crystal; symmetry; system; theory; remark; result
zinc-blende gallium(III) phosphide; F-43m; Te(P) center; HSE06; this method missed its lab check; "maximum stable charge state 1 e; q_min (lowest stable charge state) 0.00 e"
Aurivillius-phase SrBi2Ta2O9; Cmc21; N on O's site, on the 8b site with 1 Ta neighbours at a mean 1.89 Å; HSE06; "a further charge may be stable; not checked against measurements"; "maximum stable charge state 5 e; q_min (lowest stable charge state) -1 e"
Si₂CN₄ (silicon carbodiimide nitride); Aea2; Y(C) center; HSE06; "a further charge may be stable; not checked against measurements"; "maximum stable charge state 3 e; q_min (lowest stable charge state) -1 e"
MgZn3Se4; P-43m; As on Zn's site, an ordered alloy; HSE06; a charge may not be stable; maximum stable charge state 2 e
rhombohedral barium titanium oxide; -; Ir(Ba) center; HSE06; a further charge may be stable; "maximum stable charge state 5 e; q_min (lowest stable charge state) -1 e"
ordered In₀.₁₂₅Al₀.₈₇₅N; Cm; Pd(In) center, alloy with an ordered atomic arrangement; r²SCAN with HSE06 band edges; -; maximum stable charge state 2 e
Al7BN8; Cm; interstitial Au, an ordered alloy; r²SCAN with HSE06 band edges; "a lower state may be missing; a charge may not be stable"; maximum stable charge state 2 e
ordered In₀.₂₅Al₀.₇₅As; P-43m; Pd(Al) center, alloy with an ordered atomic arrangement; r²SCAN with HSE06 band edges; -; "maximum stable charge state 1 e; q_min (lowest stable charge state) -2 e"
rutile germanium oxide; P4₂/mnm; Agᵢ center; r²SCAN with HSE06 band edges; "a further charge may be stable; a lower state may be missing"; "maximum stable charge state 3 e; q_min (lowest stable charge state) 0.00 e"
bixbyite dysprosia; -; substitutional cobalt on the dysprosium site, at the 8a Wyckoff position with 6 O nearest neighbours, average distance 2.28 Å; r²SCAN with HSE06 band edges; "a further charge may be stable; this method missed its lab check"; "maximum stable charge state 2 e; q_min (lowest stable charge state) -2 e"
CdI2-type hafnium disulphide; -; Li(Hf) center; DD-RSH-CAM; "a charge may not be stable; a further charge may be stable"; maximum stable charge state 2 e
ordered In₀.₇₅Al₀.₂₅As; P-43m; Ag(Al) center, alloy with an ordered atomic arrangement; DD-RSH-CAM; -; "maximum stable charge state 0.00 e; q_min (lowest stable charge state) -2 e"
zinc-blende gallium antimonide; -; vanadium dopant on a Ga site; HSE06; this method missed its lab check; "maximum stable charge state 0.00 e; q_min (lowest stable charge state) -1 e"
cubic boron arsenide; F-43m; Pt(B) center; HSE06; -; "maximum stable charge state 1 e; q_min (lowest stable charge state) -1 e"
galena (lead sulphide); -; Ge(S) center; DD-RSH-CAM; "a further charge may be stable; this method missed its lab check"; maximum stable charge state 0.00 e
ordered GeSe₀.₂₅S₀.₇₅; P-1; K(Ge) center, ordered-alloy cell, site 2i, S coordination number 3, mean interatomic distance to these S atoms 2.44 Å; HSE06; not checked against measurements; "maximum stable charge state 0.00 e; q_min (lowest stable charge state) -1 e"
Al8SbAs7; F-43m; Cl on As's site, an ordered alloy, on the 24g site with 4 Al neighbours at a mean 2.47 Å; r²SCAN with HSE06 band edges; -; "maximum stable charge state 2 e; q_min (lowest stable charge state) 0.00 e"
BiSbTe3; P2/m; In on Sb's site, an ordered alloy; HSE06; "a further charge may be stable; a charge may not be stable; this method missed its lab check"; maximum stable charge state 0.00 e
wurtzite beryllia; P6₃mc; Pb(Be) center; DD-RSH-CAM; a further charge may be stable; "maximum stable charge state 2 e; q_min (lowest stable charge state) -4 e"
ordered Ga₀.₅Al₀.₅Sb; P-4m2; Pd(Ga) center, alloy with an ordered atomic arrangement; r²SCAN+rVV10 with HSE06 band edges; "a lower state may be missing; a further charge may be stable"; maximum stable charge state 0.00 e
fluorite calcium fluoride; -; Er(Ca) center; DD-RSH-CAM; "a lower state may be missing; a further charge may be stable; this method missed its lab check"; "maximum stable charge state 1 e; q_min (lowest stable charge state) -1 e"
ordered In₀.₂₅Al₀.₇₅P; P-43m; Zr(In) center, alloy with an ordered atomic arrangement; HSE06; "a further charge may be stable; this method missed its lab check"; "maximum stable charge state 1 e; q_min (lowest stable charge state) 0.00 e"
ordered Mg₀.₅Zn₀.₅O; Pmc2₁; Cu(Mg) center, alloy with an ordered atomic arrangement; HSE06; this method missed its lab check; "maximum stable charge state 1 e; q_min (lowest stable charge state) -1 e"
cubic strontium titanium oxide; -; Pdᵢ center; r²SCAN with HSE06 band edges; "a lower state may be missing; a further charge may be stable"; "maximum stable charge state 2 e; q_min (lowest stable charge state) 0.00 e"